Calculated properties

At the ωB97X-V level, the transition structure for formation of WH$_{2}$F$_{4}$ and BH$_{2}$F via gas-phase ligand exchange of WHF$_{5}$ with BH$_{3}$ (step 2 of 2 along the singlet reaction coordinate) shows a d(W–F) for the bond broken by the reaction of 2.56 Å, a Mayer bond index of the W-F bond that the reaction cleaves of 0.13, a d(B–H) for the bond broken by the reaction of 1.81 Å, a Mayer bond index of the B-H bond that the reaction cleaves of 0.14, a W–H distance (bond formed in the reaction) of 1.72 Å and a Mayer bond order for the tungsten–hydrogen bond established in the course of the reaction of 0.80. According to ωB97X-D3(BJ), the transition structure for formation of WHF$_{5}$ and GeH$_{3}$F via gas-phase ligand exchange of WF$_{6}$ with GeH$_{4}$ (singlet-state reaction) has a breaking W–F bond length of 2.06 Å, an order of the breaking tungsten-fluorine bond from Mayer analysis of 0.56, a breaking Ge–H bond length of 1.79 Å, an order of the breaking germanium-hydrogen bond from Mayer analysis of 0.35, a W-H distance (forming bond) of 1.79 Å and a Mayer bond order of the incipient W···H bond of 0.57.